Calculated properties

formula; system; functional; remark; minimum bond distance r_min(W–F) [Å]; length of the longest tungsten–fluorine bond [Å]; shortest W–O bond length to the surface [Å]; maximum W–O bond distance to the substrate [Å]; Δz above the uppermost heavy atom of the adsorbate-free surface [Å]
Mo(110) with one threefold-site O atom per two top-layer Mo atoms (2×1 periodicity); "W atom (in F5W; bonded to 5 F, and to 2 O of the surface) of the adsorbed product of the step WF6 → WF5* + F*, surface coverage 0.89 nm⁻²"; r2SCAN+rVV10; the product may have lower forms; 1.85; 2.16; 2.02; 2.05; 1.4